DFT (r2SCAN) gives the hcp-Ru(0001)/fcc-Rh(111) heterointerface (listed from the bottom up, strained by up to 0.3%, each crystal's close-packed rows turned from the last one's by 22°) (remark: this method missed its lab check; an idealized interface; it has moments that may be an artifact) a work of adhesion between lower ruthenium and upper rhodium of 4.55 J/m^2. ωB97X-D3(BJ) gives the transition state of the gas-phase addition MoOCl3 + SiH4 → MoH(SiH3O)Cl3 (doublet path) an absolute value of the imaginary frequency of 416 cm^-1, a length of the extra molybdenum-silicon bond connecting the two reaction partners of 2.80 angstrom, a bond order (Mayer) of the additional Mo···Si bonding interaction between the reactants of 0.25, an overall charge on the first reactant's atoms by Hirshfeld (stockholder) partitioning of -0.09 e and an integrated spin density on the atoms of reactant 1 of 1.00. ωB97M-V//r²SCAN+rVV10 gives the reaction Ru(acac)2(CO)2 → Ru(acac)2(CO)* + CO (Ru(acac)2(CO)2 = bis(acetylacetonato)dicarbonylruthenium) on SiOCH model surface of methylated a-SiO₂ (2.8 Si-CH₃/nm², 1.4 OH/nm²) (1.45 nm² cell) (remark: not checked against measurements; one patch of a glass that a learned potential made; the slab may have a lower form) a reaction energy from the separated reactants to the adsorbed products of -0.21 eV, an E(separated products) − E(separated reactants) of 0.04 eV and a product desorption energy of 0.26 eV. harmonic transition-state theory on optB88-vdW//rev-vdW-DF2 predicts that the reaction BHBr* → BH* + Br* on Mo(321) (remark: the same calculation in rev-vdW-DF2 missed its lab check on barriers) has a log10(k_1/s⁻¹), forward step, T = 200 °C of 11.4, a log10(k_1/s⁻¹), forward step, T = 300 °C of 11.6, a log10(k_1/s⁻¹), forward step, T = 400 °C of 11.8 and a log10 of the site-normalized backward rate constant in s⁻¹ at unit coverages, 300 °C of -3.0. scalar-relativistic PBE0 predicts that a neutral Kr atom interacting with a second neutral Kr atom in vacuum (lowest electronic state found, classical scattering by the repulsive part of the potential, by centre-of-mass energy) (remark: the same calculation in r2SCAN missed its lab check on noble gases' repulsion below 80 eV) has a momentum transfer cross-section σ_mt at a collision energy of 100 eV of 5.15 Å², a momentum transfer cross-section σ_mt at a collision energy of 300 eV of 2.95 Å², a momentum transfer cross-section σ_mt at a collision energy of 1000 eV of 1.51 Å² and a momentum transfer cross-section σ_mt at a collision energy of 3000 eV of 0.789 Å². LDA on r²SCAN+rVV10 geometries predicts that a freestanding (101)-oriented tetragonal ZrO₂ (P42/nmc) thin film with a thickness of 5 cation layers (indexed on a 3.6 × 3.6 × 5.2 Å cell, with 1 × (3 O replaced by 2 N) on each face per 45 Å² cell) (remark: not checked against measurements; it may have no barrier to the lower form; only metastable) has a γ_surf (mean of both faces, relative to the crystal and free NH3 and H2O at 0 K) of 3.15 J/m^2, an E − E_ref (ref.: bulk monoclinic P21/c with isolated NH₃ and H₂O at 0 K) of 948.0 meV per cation, an oxygen-to-nitrogen exchange reaction energy of the bare film with NH₃, evolving H₂O, per 3 O replaced by 2 N (negative when favoured) of 4.928 eV and an unsigned vacuum potential jump ΔV_vac between opposite faces of 0.32 eV. DFT (r2SCAN) gives a substitutional fluorine dopant in Si (silicon) (remark: may be far off, from a poor partition) a Bader charge on F for defect charge state q = +1 of -0.93 e, a Bader charge on F for defect charge state q = 0 of -0.94 e and a Bader charge on F for defect charge state q = -1 of -0.93 e. r²SCAN+rVV10 gives polar orthorhombic Hf₀.₅Zr₀.₅O₂ whose cation sites are 12.5% Gd and 6.25% Si, with 3.12% of the O sites vacant to compensate (stress-free, one quasi-random Hf13Zr13Gd4Si2O62 cell, uniform polarization reversal with oxygen crossing the cation planes, through Pbcm) (remark: a more distorted form of the stress-free polar phase is lower; 4f levels left out) a volume per cation at the transition state of 33.80 Å^3 and a calculated VBM–CBM gap (at the transition state) of 3.95 eV. transition-state theory on ωB97M-V//r²SCAN+rVV10 predicts that the reaction CHO2* + H* → H2 + CO2* at a full inhibitor layer of HCOOH (bound by HCOOH + NH2* → CHO2* + NH3; 4.3 per nm²) on NH₂/NH-terminated amorphous Si₃N₄ (4.3 NH₂/nm², 4.3 NH/nm²) (1.16 nm² cell) (remark: r2SCAN+rVV10 missed its lab check on layers' densities and losses; its edge-sharing tetrahedra may be unusually reactive; one patch of a glass that a learned potential made; the loss may only thin the layer; the slab has a lower form) has a log₁₀ of the net reaction rate per surface site (s⁻¹) at 150 °C, side reactions ignored of -31.0, a log₁₀ of the net reaction rate per surface site (s⁻¹) at 250 °C, side reactions ignored of -22.5, a log₁₀ of the net reaction rate per surface site (s⁻¹) at 350 °C, side reactions ignored of -16.7 and a log₁₀ of the net reaction rate per surface site (s⁻¹) at 450 °C, side reactions ignored of -12.5. LAK on r²SCAN geometries predicts that an O atom (bonded to 2 Ga and 1 Zn; 3.84 Å from the defect) at interstitial H (charge -1; as a hydroxyl; nearest metals Zn at 2.3 Å, Zn at 2.5 Å, Zn at 2.6 Å, In at 2.7 Å and Ga at 3.3 Å) in amorphous InGaZnO4 (remark: such values missed their lab check; a learned potential made the glass; it may ionize in a larger cell; metals trap two of the electrons, and in HSE06 such forms are almost never as stable as charge +1) has a ¹⁷O quadrupolar coupling constant C_Q of 5.26 MHz. rev-vdW-DF2//r²SCAN+rVV10 gives the reaction O-H* + Ru(tmm)(CO)3 → O-Ru(CO)3(tmm·H)* (Ru(tmm)(CO)3 = tricarbonyl(trimethylenemethane)ruthenium) at a full inhibitor layer of acetylacetone (enol) (bound by Hacac + OH* → C5H7O2* + H2O; 3.3 per nm²), less one molecule per cell, on amorphous HfO2 with 6.7 OH per nm² (1.19 nm² cell) (remark: not checked against measurements; a higher saddle may lie on the way; an unconfirmed saddle; one patch of a glass that a learned potential made) a transition-state energy relative to the separated reactants of 1.59 eV, an activation energy E_a referenced to the adsorbed state of 2.01 eV and a ΔE_TS = E_TS(with inhibitor) − E_TS(without inhibitor), best site on each surface of 1.06 eV. DFT (PBEsol) predicts that H solute at the Cu Σ5(310)[001] STGB (fcc) (1.24 solute atoms per nm²) (remark: the same calculation in r2SCAN missed its lab check) has a segregation energy at the most stable site, relative to the most stable site in bulk Cu (negative = bound) of -0.21 eV. hybrid DFT (HSE06) gives V_Ga-mediated Al_Ga diffusion in GaN (gallium nitride) (path: the lowest for long-range travel within one plane, charge -3) (remark: a rival form or path lies close; not checked against measurements) a lowest principal value of the migration dipole tensor, P_saddle − ⟨P_ground⟩ with the ground state averaged over its orientations (positive when it dilates the lattice) of -12.5 eV, a second-largest eigenvalue of the migration dipole tensor P_sad − ⟨P_gs⟩, ground state averaged over its orientations, positive sign for dilation of -4.7 eV and a largest eigenvalue of ΔP_ij = P_ij(saddle) − ⟨P_ij(ground state)⟩ averaged over orientations (positive for lattice expansion) of 4.6 eV. rev-vdW-DF2 gives the dissociation of adsorbed CH₂NC(CH₃)NC into adsorbed CHNC(CH₃)NC and H on Ru(0001) (remark: not checked against measurements) a ΔE_rxn (species adsorbed separately) of -0.36 eV. rev-vdW-DF2 predicts that the overall reaction 2 PtCl₂(CO)₂(g) + 8 SiHCl₃(g) → Pt₂Si(s) + 7 SiCl₄(g) + 4 CO(g) + 4 H₂(g) (remark: this method missed its lab check, putting depositions too far uphill) has a ΔE_elec of reaction of -2.71 eV, a thermodynamic driving force as ΔG of reaction at 200 °C, each gas at 1 bar of -5.35 eV, a thermodynamic driving force as ΔG of reaction at 300 °C, each gas at 1 bar of -5.83 eV and a thermodynamic driving force as ΔG of reaction at 400 °C, each gas at 1 bar of -6.30 eV. optB88-vdW//rev-vdW-DF2 gives the reaction Al(CH3)2Cl* + RuCl4* → Al(CH3)2Cl2* + RuCl3* on Al-terminated RuAl(100) (remark: this method puts whole depositions too far uphill; a bond is so stretched that an adsorbate may be little more than its pieces) a ΔE_rxn (species adsorbed separately) of -0.10 eV.